| compound | case | method | remark | thermodynamic transition level ε(+2/+1) relative to the valence band maximum of amorphous ZrO2 [eV] | E_CBM(a-ZrO2) − ε(+2/+1) [eV] | thermodynamic transition level ε(+2/+1) relative to the valence band maximum of amorphous Al2O3 [eV] | E_CBM(a-Al2O3) − ε(+2/+1) [eV] |
|---|---|---|---|---|---|---|---|
| an O vacancy near the interface of amorphous ZrO2 on amorphous Al2O3 | 0.0 Å into the amorphous Al2O3 from interface 1, at a site bonded to 2 Al + 1 Zr | HSE06 | one site in one model; the glass itself may hold the carrier; not converged with the cell's size; an unsure charge correction; a lower structure may be missing; this method missed its lab check | 4.62 | 0.45 | 4.67 | 0.77 |